Computed values

r2SCAN+rVV10 gives a rearranged form of bare C54-TiSi2(001), after adsorbing 30.6 F per nm² (1.57 nm² cell) (remark: a rebuilt layer, which a real surface needn't reach; from a provisional projection) a mean F-Si ICOHP (added F bonded to 1 Si) of -8.89 eV and a mean F-Si bond order ICOBI (added F bonded to 1 Si) of 0.68.